r2SCAN + a Boltzmann size-effect model run on Ir3Li (Imm2, No. 44), single-crystalline, (010) top surface, in-plane current with I ⟂ [100], specularity parameter p = 0 at all surfaces (remark: not checked against measurements; its bulk resistivity comes from a calculation that missed its lab check) finished: thin-film resistivity at 295 K (5 nm thick) = 22.8 μΩ cm, thin-film resistivity at 295 K (10 nm thick) = 20.2 μΩ cm, thin-film resistivity at 295 K (20 nm thick) = 18.7 μΩ cm
r2SCAN + a Boltzmann size-effect model run on GaPtSc (Pnma, No. 62), single-crystalline, (101) top surface, in-plane current with I ⟂ [010], specularity parameter p = 0 at all surfaces (remark: not checked against measurements; its bulk resistivity comes from a calculation that missed its lab check) finished: thin-film resistivity at 295 K (5 nm thick) = 57.3 μΩ cm, thin-film resistivity at 295 K (10 nm thick) = 45.1 μΩ cm, thin-film resistivity at 295 K (20 nm thick) = 38.9 μΩ cm
r2SCAN + a Boltzmann size-effect model run on α-MoB, single-crystalline, (101) top surface, in-plane current with I ⟂ [010], specularity parameter p = 0 at all surfaces (remark: not checked against measurements; its bulk resistivity comes from a calculation that missed its lab check) finished: thin-film resistivity at 295 K (5 nm thick) = 30.5 μΩ cm, thin-film resistivity at 295 K (10 nm thick) = 23.4 μΩ cm, thin-film resistivity at 295 K (20 nm thick) = 19.7 μΩ cm